alpha-quartz silica [P3221], C at an interstitial site (C_{i}), charge -1, spin 1/2, about C1 symmetry, nucleus: O with 2 Si at 1.61 to 1.63 Å, 2.87 Å from the atom with the most spin, the higher in isotropic coupling's size of 2 such; DD-PBE0 on HSE06 geometries; a_iso(¹⁷O): -6.26 MHz; A_dip(¹⁷O) (A∥ = A_iso + 2A_dip): -3.10 MHz; ¹⁷O nuclear quadrupole coupling e²Qq/h: -5.13 MHz; spin density integrated over the atom's Voronoi cell: 0.019 electrons